crystal & symmetry & system & theory & remark & result \\
\hline
Cl_O in amorphous In-Zn oxide (In:Zn = 2:1) & - & in place of an O atom that was bonded to two Zn (2.07, 2.10 Å) and two In (2.17, 2.32 Å) & DD-PBE0 & a learned potential made the glass; not checked against measurements; one site in one model; includes a lasting rearrangement of the glass & transition level below conduction band (+1/-1) -1.34 eV \\
otherwise H-covered Si(110) & - & reaction CH3* + H* → CH4(g) (recombinative desorption) at two bonded surface atoms (Si-CH3 and Ge-H), 1.25 nm² cell & transition-state theory on RPBE//r²SCAN+rVV10 & r2SCAN+rVV10 missed its lab check on barriers; a higher saddle may lie on the way & log10 of the rate constant of crossing the barrier in s⁻¹ (400 °C) -4.7; log10 of the rate constant of crossing the barrier in s⁻¹ (600 °C) -0.6; log10 of the rate constant of crossing the barrier in s⁻¹ (800 °C) 2.1; log10 of the rate constant of crossing the barrier in s⁻¹ (1000 °C) 3.8 \\
zircon-type hafnium(IV) silicate & - & substitutional bismuth on the hafnium site (Bi$_{\mathrm{Hf}}$) & r²SCAN with HSE06 band edges & this method missed its lab check & highest stable charge 1 e; lowest stable charge -1 e \\
Si at the Σ9 (221)[1-10] symmetric tilt grain boundary in bcc Mo & - & 1.12 solute atoms per nm² & RPBE & the same calculation in r2SCAN missed its lab check & segregation energy from its most stable site in bulk Mo (negative if bound) (most stable site) -1.29 eV \\
wurtzite gallium mononitride & P6$_{3}$mc, hexagonal & gallium vacancy complexed with substitutional boron on the gallium site (V$_{\mathrm{Ga}}$–B$_{\mathrm{Ga}}$), -1 charge state, S = 1, near-C1 symmetry & r²SCAN on HSE06 geometries & - & net spin on all the B atoms -0.01 electrons; net spin on all the Ga atoms -0.03 electrons; net spin on all the N atoms 2.04 electrons \\
Ru$_{2}$Si & Pnma & Cl replacing Ru, Ru site, Wyckoff 4c, nearest neighbor Si, d$_{NN}$ = 2.45 Å & r²SCAN + defect scattering theory & not checked against measurements & residual resistivity in the dilute limit (averaged over directions) 45.4 μΩ cm per at.%; residual resistivity in the dilute limit (along a) 58.6 μΩ cm per at.%; residual resistivity in the dilute limit (along b) 29.3 μΩ cm per at.%; residual resistivity in the dilute limit (along c) 48.5 μΩ cm per at.% \\
vapor-phase Ge(NH$_{2}$)$_{3}$ splitting into neutral Ge(NH$_{2}$)$_{2}$ and NH$_{2}$ fragments & - & - & r²SCAN-D4//ωB97X-D3(BJ) & not checked against measurements & bond dissociation energy at 0 K 1.49 eV \\
gas-phase dissociative electron attachment e⁻ + CoCl2(NMe3) → CoCl(NMe3)⁻ + Cl & - & - & B2GP-PLYP-D3(BJ)//ωB97X-D3(BJ) & not checked against measurements & thermochemical threshold energy at 0 K 3.74 eV \\
an O vacancy holding two H in amorphous In-Ga oxide (In:Ga = 1:2) & - & mean over sites & HSE06 hybrid DFT & a learned potential made the glass; not checked against measurements; the RPA puts such levels lower in energy & transition level below conduction band (+2/0) -0.39 eV; transition level below conduction band (+2/0, after any downhill hop at each charge) -0.33 eV \\
amorphous In-Ga-Zn-O (In:Ga:Zn = 4:2:3) & - & Zn atom (bonded to 4 O; 3.05 Å from the defect) at interstitial H (charge -1; as H on metal; nearest metals In at 1.8 Å, Zn at 2.3 Å, In at 2.8 Å, Zn at 3.0 Å and Zn at 3.1 Å) & r2SCAN meta-GGA & such values missed their lab check; a learned potential made the glass; usually not the lowest form at this charge & quadrupole coupling C_Q of ⁶⁷Zn 29.6 MHz; field-gradient asymmetry η 0.66 \\
one Ta atom on free-standing monolayer 1T-ZrS2 with two S vacancies, one in each face and as close as they can be & - & where it lands, in a periodic sheet of 46 atoms & HSE06+rVV10 on r²SCAN+rVV10 geometries & - & highest filled level relative to the vacuum (on the atom's side) -5.27 eV; lowest empty level relative to the vacuum (on the atom's side) -4.93 eV \\
alpha-aluminum(III) oxide & R$\bar{3}$c, rhombohedral & substitutional zinc on the aluminum site (Zn$_{\mathrm{Al}}$), energetically preferred configuration in each charge state & HSE06 hybrid DFT & the supercell may bias an open shell's anisotropy; not checked against measurements & change in formation energy at a hydrostatic volume change of -1.5% (charge 0) 107 meV; change in formation energy at -2% biaxial strain in the (001) plane (charge 0) 223 meV; change in formation energy at -1% strain under uniaxial stress along [100] in the most favourable orientation (charge 0) 20 meV; change in formation energy at +1% strain under uniaxial stress along [100] in the most favourable orientation (charge 0) -63 meV \\
borophosphosilicate glass with three B and two P to 14 Si (modelled as Si28B6P4O75) & - & reaction Si-O + H2O → Si-OH + H-O of one molecule with one Si-O bond, at one 1.61 Å bond picked as typical, with the attacked Si bonded to 4 O, and the leaving O to 2 Si at an angle of 144° to the bond & rev-vdW-DF2 on r²SCAN+rVV10 geometries & barely checked against measurements; the glass is a bond-switching model; probably about 0.2 eV too low, to judge by coupled cluster on molecules & transition-state energy (relative to the free gas and the empty glass) 1.22 eV \\
Al-doped rutile TiO$_{2}$ with 2 Al replacing Ti and 1 O vacancy per 8 formula units & - & lowest-energy configuration found, (001) film under -2% biaxial strain, space group Cm, ideal rutile axes with a ≤ b & PBEsol on r²SCAN+rVV10 geometries & not checked against measurements & mean Born effective charge of O along a -2.61 e; mean Born effective charge of O along b -2.61 e; mean Born effective charge of O along c -3.02 e \\
a-Si$_{4}$O$_{5}$N$_{2}$ & - & one He atom, diffusion bottleneck of a single cell, in an Si7N1O6 ring, centered 1.94 Å from the closest atom of the guest-free glass, closest contact d(He–O) = 2.20 Å & r²SCAN+rVV10 & a learned potential made the glass & length of the hop over the barrier 3.4 Å; largest net move of an atom of the glass in the hop over the barrier 0.1 Å; barrier of that single hop from its shallower side (at coarser settings) 0.04 eV; barrier of that single hop from its deeper side (at coarser settings) 0.58 eV \\
atomic boron adsorbed on nickel (111) & - & - & rev-vdW-DF2 & this method missed its lab check & formation energy (against BH3(g) and H2(g)) -0.60 eV \\
polar orthorhombic (Pca21) ZrO$_{2}$ with Y on 12.5% of the cation sites and Mo on 6.25% of the cation sites & - & fully relaxed, one Zr$_{26}$Y$_{4}$Mo$_{2}$O$_{64}$ special quasirandom structure (SQS), single-domain, x_1 along the long axis and x_3 along P, with P referenced to fluorite & DFT-LDA & not checked against measurements & elastic constant C11 343 GPa; elastic constant C22 352 GPa; elastic constant C33 346 GPa; elastic constant C23 121 GPa; elastic constant C13 112 GPa; elastic constant C12 138 GPa \\
cyclopentadiene (C5H6) on the mixed Al/Rh termination of RhAl(110) & - & - & rev-vdW-DF2 & - & zero-point energy change on adsorption 0.04 eV; net Bader charge on the adsorbate -0.36 e; work function change on adsorption (one adsorbate per 1.01 nm²) -0.89 eV; highest harmonic wavenumber of the adsorbate 3089 cm-1 \\
the gas-phase reaction NiCp(NO) → Ni(NO) + Cp & - & - & a collision-limit estimate on PBE0-D3(BJ) with Lindemann falloff & not checked against measurements & log10 of an upper bound on the rate constant in s⁻¹ (300 °C, in 100 Pa of N2) -15.7 \\
interstitial O in a stack of monoclinic HfO2(010) between W(110) electrodes & - & 1.7 Å from the electrode's outer plane at interface 1, 9.4×10¹³ per cm² & r2SCAN meta-GGA & one site in one model & number of Bader electrons that the electrode gains from the defect -0.96; length of the O atom's shortest bond, to Hf 2.08 Å; Bader charge of the O atom -1.33 e \\
amorphous InGaZnO4 of low density (5.53 g/cm³) & - & O atom (bonded to 2 In, 1 Ga and 1 Zn; to 1 In, 1 Ga and 1 Zn without the defect; 3.95 Å from the defect) at an O vacancy holding one H (charge -1; as H on metal; the missing O was bonded to 1 Ga and 2 Zn; nearest metals Ga at 1.8 Å, Zn at 2.1 Å, Zn at 2.6 Å, In at 2.9 Å and Ga at 3.1 Å) & r2SCAN meta-GGA & not checked against measurements; a learned potential made the glass; the structure isn't a minimum in HSE06; it may ionize in a larger cell; metals trap two of the electrons, and in HSE06 such forms are almost never as stable as charge +1; includes a lasting rearrangement of the glass; without the cell's charged background, about 0.2 eV higher per unit of positive charge; with the core hole its sign may differ & initial-state O 1s binding-energy shift (relative to its element's mean in the defect-free film) -0.42 eV; initial-state O 1s binding-energy shift (relative to the same atom without the defect) 0.12 eV \\
HfCuGe$_{2}$ & P4/nmm, tetragonal & r2SCAN lattice parameters and atomic positions & LAK + Boltzmann transport with a constant mean free path & the same calculation in r2SCAN missed its lab check & apparent carrier density from the size of the mean Hall coefficient at 295 K 1.36 ×10²² cm⁻³; Hall mobility at 295 K per nm of mean free path 3.33 cm²/(V s) \\
substitutional H at the Mo site 1.1 Å below the Si-terminated (112) surface of tetragonal MoSi$_{2}$ & - & H sits at the side of the vacancy, whose formation is included & BEEF-vdW on rescaled rev-vdW-DF2 geometries & the same calculation in rev-vdW-DF2 missed its lab check on pure metals; metastable, as the impurity lies lower away from the site & substitution energy (H taken from gaseous ½ H2, Mo returned to solid Mo) 3.16 eV; segregation energy (from the like site 5.0 Å deep, negative if this site is favored) -1.08 eV \\
gas-phase reaction [BeCl2]2 → 2 BeCl2 & - & - & r²SCAN-D4//PBE0-D3(BJ) & not checked against measurements & dissociation enthalpy at 298 K 106.6 kJ/mol \\
reaction SiICH$_{2}$CHCH$_{2}$* → CH$_{2}$CHCH$_{2}$* + SiI* on Si-terminated MnP-type RhSi(011) (axes b < a < c) & - & - & harmonic transition-state theory on rev-vdW-DF2 & this method missed its lab check on barriers & log10 of the forward rate constant in s⁻¹ (200 °C) 4.6; log10 of the forward rate constant in s⁻¹ (300 °C) 6.4; log10 of the forward rate constant in s⁻¹ (400 °C) 7.6; log10 of the backward rate constant in s⁻¹ (300 °C, per site at unit coverages) 7.7 \\
α-AlF3(01-12) at its sixfold site & - & ligand transfer F* + Al(CH3)3 → CH3* + AlF(CH3)2, which hands CH3 to a top Al atom (originally bonded to 6 F), 1.92 nm² cell & r²SCAN+rVV10 & the saddle may be that of another motion & Bader charge of the reacting F atom at the transition state -0.93 e; Bader charge of the reacting C atom at the transition state -0.70 e \\
CoH(PF$_{2}$)(PF$_{3}$) adsorbate on the Al/Co-terminated CoAl(110) facet & - & - & optB88-vdW//rev-vdW-DF2 & the same calculation in rev-vdW-DF2 missed its lab check & formation energy (against Co(s), HF(g), PH3(g) and H2(g)) -5.51 eV \\
zinc blende AlN with Zn on 4.17% of the cation sites and Ta on 2.08% of the cation sites & - & stress-free, one quasi-random Al45Zn2TaN48 cell & HSE06 on r²SCAN+rVV10 geometries & this method missed its lab check & calculated band gap (counting any defect levels) 2.98 eV \\
clean InP(001)-2×4 with mixed dimers & - & reaction PH2C(CH3)3(g) → PHC(CH3)3* + H* (dissociative adsorption; PHC(CH3)3 goes to the In atom and H to the P atom) at the two atoms of one dimer (bare In and bare P), 2.77 nm² cell & transition-state theory on r²SCAN+rVV10 & this method missed its lab check on barriers & log10 of the rate constant of crossing the barrier in s⁻¹ (from the adsorbed state, 400 °C) 5.0; log10 of the rate constant of crossing the barrier in s⁻¹ (from the adsorbed state, 550 °C) 6.4; log10 of the rate constant of crossing the barrier in s⁻¹ (from the adsorbed state, 700 °C) 7.4 \\
amorphous Ga-Zn-O with Ga:Zn = 2:1 & - & H atom (neighbours Ga at 1.69 Å (which has 4 O), Ga at 1.76 Å (5 O); nearest O at 2.45 and 2.46 Å) at interstitial H (charge -1; as H on metal; nearest metals Ga at 1.7 Å, Ga at 1.8 Å, Ga at 3.2 Å, Ga at 3.3 Å and Ga at 3.6 Å) & LAK on r²SCAN geometries & such values missed their lab check, which had only other elements; a learned potential made the glass; usually not the lowest form at this charge; includes a lasting rearrangement of the glass & quadrupole coupling C_Q of ²H 0.056 MHz; field-gradient asymmetry η 0.61 \\
tetragonal P42/nmc HfO$_{2}$ with Al and Nb substituting 6.25% and 6.25% of the cations, respectively & - & epitaxial constraint: polar phase (001), biaxial strain -2%, orientation of lowest energy for this phase, 1 SQS, Hf$_{28}$Al$_{2}$Nb$_{2}$O$_{64}$ & DFT-LDA & not checked against measurements; the tetragonal cell is distorted, and is tetragonal only on average & shortest edge of the pseudocubic cell 4.842 Å; middle edge of the pseudocubic cell 5.075 Å; longest edge of the pseudocubic cell 5.195 Å \\
(110) face of tungsten with one platinum atom incorporated substitutionally in its first atomic layer & - & - & rev-vdW-DF2 & - & height of Pt above the clean surface's top atoms 0.00 Å; displacement of Pt from the lattice site 0.00 Å; distance from Pt to the nearest W 2.73 Å; Bader charge of Pt -1.10 e; largest displacement of a host atom 0.06 Å \\